DFT results

Task: estimate the PBEsol+DMFT result for AlTi (space group Cmme).
Answer: maximum PM-phase persistent d-shell moment 0.219 μ_B, max. instantaneous d moment 1.676 μ_B and ratio of the quasiparticle effective mass to the band mass 1.208

Task: estimate the PBEsol+DMFT result for trigonal BaVPO6 (space group P312, #149).
Answer: maximum PM-phase persistent d-shell moment 0.000 μ_B and max. instantaneous d moment 1.433 μ_B

Task: estimate the PBEsol+DMFT result for YVOSe2 (space group C2/m) (at 10 GPa).
Answer: maximum PM-phase persistent d-shell moment 2.098 μ_B and max. instantaneous d moment 2.470 μ_B

Q: What does PBEsol+DMFT give for rhombohedral iridium palladium oxide IrPdO2 (space group R-3m, #166) (remark: doubtful: differences from other cells or methods may come from unequal k-meshes, smearings or other settings)?
A: The maximum PM-phase persistent d-shell moment is 0.164 μ_B, the max. instantaneous d moment is 0.779 μ_B and the ratio of the quasiparticle effective mass to the band mass is 1.124.

Task: estimate the PBEsol+DMFT result for B20 CoSi (uniaxial strain ε = -2.4% along [110]).
Answer: maximum PM-phase persistent d-shell moment 0.068 μ_B, max. instantaneous d moment 1.311 μ_B and ratio of the quasiparticle effective mass to the band mass 1.268

Q: What does PBEsol+DMFT give for TiPd2In (space group Fm-3m)?
A: The maximum PM-phase persistent d-shell moment is 0.279 μ_B, the max. instantaneous d moment is 1.617 μ_B and the ratio of the quasiparticle effective mass to the band mass is 1.224.

Task: estimate the PBEsol+DMFT result for Co2B (space group I4/mcm) (+1.6% biaxial strain in the (001) plane, other dimensions held).
Answer: maximum PM-phase persistent d-shell moment 0.491 μ_B, max. instantaneous d moment 1.510 μ_B and ratio of the quasiparticle effective mass to the band mass 1.841

Task: estimate the PBEsol+DMFT result for trigonal Hf2TiS4Se2 (space group P3m1, #156) (keeping the Hf2SnS4Se2 lattice).
Answer: maximum PM-phase persistent d-shell moment 0.066 μ_B and max. instantaneous d moment 1.425 μ_B

Task: estimate the PBEsol+DMFT result for hexagonal Y3RhAl3Sn2 intermetallic (space group P-62m, #189).
Answer: maximum PM-phase persistent d-shell moment 0.046 μ_B, max. instantaneous d moment 1.177 μ_B and ratio of the quasiparticle effective mass to the band mass 1.012

Task: estimate the PBEsol+DMFT result for trigonal CTi2 (space group P-3m1, #164).
Answer: maximum PM-phase persistent d-shell moment 0.079 μ_B, max. instantaneous d moment 1.561 μ_B and ratio of the quasiparticle effective mass to the band mass 1.128

Q: What does PBEsol+DMFT give for orthorhombic LaScNi2 intermetallic (space group Amm2, #38)?
A: The maximum PM-phase persistent d-shell moment is 0.042 μ_B, the max. instantaneous d moment is 1.000 μ_B and the ratio of the quasiparticle effective mass to the band mass is 1.107.

Task: estimate the PBEsol+DMFT result for CrB4 (space group Immm) (-0.8% biaxial strain in the (001) plane).
Answer: maximum PM-phase persistent d-shell moment 0.000 μ_B, max. instantaneous d moment 1.773 μ_B and ratio of the quasiparticle effective mass to the band mass 1.106